Calculated properties

rev-vdW-DF2//r2SCAN+rVV10 run on SiH2(NEt2)2 adsorbed on 4H-SiC(0001), with one H on each top Si atom, coverage 0.64 per nm², intact (remark: not checked against measurements) finished: adsorption energy E_ads (negative = exothermic) = -0.49 eV
HSE06-D3(BJ)//r2SCAN+rVV10 run on clean InN(10-10), reaction GaCl3(g) → GaCl2* + Cl* (dissociative adsorption; GaCl2 goes to the N atom and Cl to the In atom) at two bonded surface atoms (bare In and bare N), 1.61 nm² cell (remark: not checked against measurements) finished: E_ads before reaction (negative = bound) = -3.80 eV, reaction energy at the most stable site found, from separated reactants to product = -0.94 eV
HSE06 on r2SCAN geometries run on gallium zinc oxide (amorphous, 1 Ga per 1 Zn), O atom (bonded to 2 Ga and 1 Zn; 3.74 Å from the defect) at interstitial H (charge -1; as a hydroxyl; nearest metals Zn at 2.4 Å, Zn at 2.4 Å, Zn at 2.6 Å, Zn at 2.7 Å and Zn at 3.2 Å) (remark: such values missed their lab check; a learned potential made the glass; metals trap two of the electrons; includes a lasting rearrangement of the glass) finished: ¹⁷O NMR quadrupolar coupling parameter C_Q = 5.18 MHz
r2SCAN-D4//ωB97X-D3(BJ) (ωB97X-V for some structures) run on gas-phase silylation Ni(tmeda)Cl2 + SiH2Cl2 → Ni(SiHCl2)(tmeda)Cl + HCl, tmeda: tetramethylethylenediamine (remark: not checked against measurements) finished: TS enthalpy relative to isolated reactants (triplet surface, T = 298 K) = 101.7 kJ mol⁻¹
PBEsol run on Mo (bcc) sigma-5 (210)[001] symmetric tilt boundary containing Br, solute concentration at the boundary of 1 atom/0.89 nm² (remark: the same calculation in r2SCAN missed its lab check) finished: energy change on moving the solute from a substitutional site in bulk Mo to the most stable segregation site = -1.69 eV
HSE06 run on GaAs, Mo at an interstitial site (Mo_i), lowest formation energy configuration for each q finished: diagonal component of the isotropic elastic dipole tensor, P11 = P22 = P33 (charge state 0, positive for lattice expansion) = 2.8 eV
optB88-vdW//rev-vdW-DF2 run on SiH3N(CH3)2 on Si-terminated C54 TiSi2(111) with preadsorbed N(CH3)2 (3.7 nm⁻²), A = 1.36 nm² (remark: the same calculation in rev-vdW-DF2 missed its lab check on clean surfaces; an adsorbed state may be short-lived; it may split as it lands) finished: E_ads (negative if bound) = -0.55 eV
r2SCAN with HSE06 band edges run on HfZrO4 (Cmmm), Zr-site Sc (Sc_Zr), at the chemical-potential limit giving the lowest formation energy, Δμ(Sc) = -8.01 eV, Δμ(Zr) = -9.04 eV (elemental references) (remark: the host itself is unstable; the chemical potentials are unsure; not checked against measurements) finished: defect formation energy at the valence band maximum (q = +1) = 1.64 eV, defect formation energy at the valence band maximum (q = -1) = 2.25 eV, defect formation enthalpy with the Fermi energy at midgap = -0.40 eV
rev-vdW-DF2 run on Si3H8* + Br* → SiH3SiH2SiH2* + HBr* on Si-terminated tetragonal WSi2(112) at a precoverage of 6.4 Br/nm², A = 1.24 nm² (remark: this method missed its lab check on clean surfaces' barriers; the surface itself rearranges; the layer rearranges into a higher form than its reference, and a lower one may exist; the layer has a lower arrangement that the search missed; the barrier may be too high, as the path starts above the reactants' lowest state) finished: barrier height from the separately adsorbed reactants = 2.25 eV
G0W0@ωB97X-D3(BJ)//ωB97X-D3(BJ) run on gaseous Mn(CO), name: carbonylmanganese (remark: not checked against measurements) finished: vertical ionization energy from occupied level 7 (counted from the HOMO, degenerate levels as one) = 35.7 eV
PBEsol ΔSCF on r2SCAN+rVV10 geometries run on fluorinated monoclinic HfO2(-111), with 18.3 F per nm², surface Hf atom (bonded to 5 F and 2 O, and to C of the adsorbate; 0.8 Å below the adsorbate-free surface's top heavy atom) beside intact adsorbed MgCp2, coverage 0.76 per nm² (remark: its lab check passed, but had no case like this; the surface is metastable, as it has a lower form; partly dissociated, with a bond stretched by over 18%; a bond of the surface opens; less sure, as electrons probably drifted into a level that the hole pulls down; less sure for a transition metal in a compound) finished: Hf 4f7/2 CLS relative to the substrate component = 1.46 eV
CCSD(T)//ωB97X-D3(BJ) run on ligand redistribution NbF5(g) + SiCl(CH3)3(g) → NbClF4(g) + SiF(CH3)3(g) (remark: not checked against measurements) finished: enthalpy change of the reaction at 298 K = -14.9 kJ mol⁻¹
TASK run on C_O near the a-HfO2/a-In2O3 interface, d_int = 6.4 Å (in a-In2O3, from interface #1) (remark: one site in one model; one charge is only metastable; includes a wider rearrangement of the stack; a lower state of another sort isn't counted; an unsure charge correction; the same calculation in HSE06 missed its lab check) finished: (+6/+5) charge transition level above the VBM of amorphous In2O3 = 3.76 eV
HSE06 on r2SCAN geometries run on indium gallium oxide (amorphous, 2 In per 1 Ga), In atom (neighbours O at 2.04, 2.06, 2.09, 2.17 and 2.54 Å; nearest metal Ga at 3.10 Å; 2.18 Å from the defect) at an O vacancy (charge +2; the missing O was bonded to 4 In; nearest metals In at 2.1 Å, In at 2.2 Å, In at 2.4 Å, In at 2.7 Å and In at 3.2 Å) (remark: such values missed their lab check, which had only other elements; a learned potential made the glass; the sign means little, as η is near 1) finished: ¹¹⁵In quadrupolar coupling constant C_Q = 280 MHz, EFG tensor asymmetry = 0.94
r2SCAN+rVV10//rev-vdW-DF2 run on dissociation of adsorbed SiBr2I2 into adsorbed SiBrI2 and Br on Mo/Si-terminated tetragonal MoSi2(110) (remark: the same calculation in rev-vdW-DF2 missed its lab check; the barrier may be too low, as DFT didn't follow the whole path) finished: intrinsic activation energy of the surface step, from the adsorbed reactant = 0.27 eV, ETS relative to the gas-phase reactant = -2.57 eV
r2SCAN run on H_i in a-In-Ga-Zn-O (In:Ga:Zn = 5:1:3) (remark: a learned potential made the glass; not checked against measurements) finished: σ_sites of the minimum single-hop proton hopping barrier to another O, q = +1 = 0.23 eV